Simulation summary

Formula & Symmetry & System & Method & Remark & Result \\
\hline
second intermediate in the aqueous cleavage of the Sn-O bond of Sn(CH3)(OH)2-OSn(OH)2CH3 (a cluster model of a tin-oxo resist) by HF2⁻ & - & 3 further explicit waters, etchant at 1 mol/L, a path on which the metal first binds the new group; at this point: with the bond whole and a new group other than water on the metal & B3LYP-D4/C-PCM & - & length of the Sn–O bond to the leaving group 1.980 Å \\
rutile germanium dioxide & No. 136 & B interstitial, most stable configuration on the diffusion path & PBEsol & not checked against measurements & lowest eigenvalue of the elastic dipole tensor in charge state +3, with the Fermi level at the VBM (positive for lattice expansion) 12.8 eV; middle eigenvalue of the elastic dipole tensor, charge state +3, E_F at the valence band maximum (positive for lattice expansion) 12.8 eV; highest elastic dipole principal value for the defect with charge +3, Fermi level at the top of the valence band (expansion positive) 14.6 eV \\
β-silicon nitride & - & N vacancy defect adjacent to a Si vacancy defect, N site with 3 Si ligands, mean bond length 1.73 Å, net spin moment 3 μB when the charge is +2 and 2 μB when it is +1 & DD-r2SCAN + one-dimensional multiphonon theory with HSE06 coupling & the same atoms are lower as another defect; the spin is unsure; a real capture probably passes through an excited state; from an extrapolated curve; such values missed their lab check badly, and real capture can be far faster & σ_p (direct multiphonon, 300 K, q = +1) 1.6e-18 cm² \\
MoO2Cl2 adsorption complex on hydroxylated rutile SnO2(110) (4.7 terminal OH/nm², 4.7 bridging OH/nm²) & - & adsorbed without dissociation, 0.78/nm² & r2SCAN+rVV10 & - & E_def(surface) 1.07 eV; deformation energy of the adsorbate 1.33 eV; adsorbate-surface interaction energy E_int at the adsorbed geometry -3.40 eV; E_ads,nl (nonlocal dispersion part of the adsorption energy) -0.40 eV; zero-point energy change upon adsorption (ΔZPE) 0.03 eV; highest adsorbate harmonic frequency 1013 cm-1 \\
ferroelectric lithium niobate & - & Hf substitutional on Nb, μ_i = μ_i(pure element) for every species & HSE06 & a hybrid suits this metal reservoir poorly; not checked against measurements & energy of defect formation with the Fermi level at the gap centre -0.86 eV; favored charge state for the Fermi level at the gap center -1 e; formation energy (charge +3, Fermi level at VBM) -3.13 eV; formation energy (charge -1, Fermi level at VBM) 1.76 eV \\
polar Pca2₁ HfO2 containing Y on 6.25% of cation sites together with compensating O-site vacancies on 1.56% of O sites & - & coherently strained (111) film, +3% biaxial, disorder represented by one Hf30Y2O63 quasirandom cell, single ferroelectric domain, 1-axis long, 3-axis parallel to the fluorite-referenced polarization & LDA & not checked against measurements & elastic stiffness C11 284 GPa; elastic stiffness C22 369 GPa; elastic stiffness C33 370 GPa; elastic stiffness C23 108 GPa; elastic stiffness C13 77 GPa; elastic stiffness C12 98 GPa \\
non-crystalline SiO2 & - & reaction Si-O + HF → Si-F + H-O of one molecule with one Si-O bond, attack at the Si of one SiO4 unit, 1.63 Å bond taken as typical, leaving O shared by 2 Si with a bridging angle of 128° & r2SCAN+rVV10 & barely checked against measurements; a learned potential made the glass; probably about 0.2 eV too low, to judge by coupled cluster on molecules & E_TS (vs. free gas + empty glass) 0.80 eV; activation energy E_a from the lowest-energy pre-reaction state at the bond 1.25 eV \\
amorphous InGaZnO4 cooled from the melt at 270 K/ps & - & Zn atom (bonded to 4 O at 1.88 to 2.09 Å), no defects, quench #8 & HSE06 on r2SCAN geometries & such values missed their lab check; a learned potential made the glass & QCC C_Q for Zn-67 -27.5 MHz \\
O vacancy near the interface of Hf0.5Zr0.5O2/SiO2 on Si(001) & - & 2.6 Å into the amorphous SiO2 from interface 3, the second interface of SiO2 with Hf0.5Zr0.5O2, at a site bonded to 1 Hf + 1 Si & HISS & one site in one model; the same calculation in HSE06 missed its lab check & effective Hubbard correlation energy U of the defect at charge +1 0.10 eV \\
subsurface H_i beneath Co/Si-terminated CoSi(100) & - & 1.3 H nm⁻², minimum-energy site for 2.15 Å ≤ depth ≤ 4.3 Å & rev-vdW-DF2 & - & maximum host-atom displacement 0.09 Å; host strain energy E_strain 0.17 eV \\
an isolated pair of neutral Co and Ru atoms & - & lowest electronic state found, relative to the separate atoms & scalar-relativistic MP2 & not checked against measurements & potential energy of interaction with the atoms 0.3 Å apart 7667.6 eV; potential energy of interaction with the atoms 0.35 Å apart 5145.8 eV; potential energy of interaction with the atoms 0.4 Å apart 3573.0 eV; potential energy of interaction with the atoms 0.45 Å apart 2547.3 eV; potential energy of interaction with the atoms 0.5 Å apart 1867.9 eV; potential energy of interaction with the atoms 0.6 Å apart 1007.8 eV \\
the reaction RuF* → Ru* + F* on Ru/Si-terminated CsCl-type RuSi(110) & - & - & r2SCAN+rVV10//rev-vdW-DF2 & this method puts whole depositions too far uphill & reaction energy E_rxn, non-interacting separate adsorbates 0.04 eV \\